First-principles data

AM05 run on Fe8PtNi3 in P-3m1 (remark: doubtful: it includes the strain energy of another functional's geometry) finished: formation energy per atom = 0.09 eV per atom